| formula | system | theory | remark | conduction band minimum below the vacuum level [eV] |
|---|---|---|---|---|
| ordered Mo<sub>0.5</sub>W<sub>0.5</sub>S<sub>2</sub> | freestanding sheet | DFT (PBE) | - | 4.00 |
| SnGeBi4Te8 | sheet, +1% uniaxial strain in its plane, at right angles to a shortest lattice vector | optB86b-vdW | doubtful | 5.05 |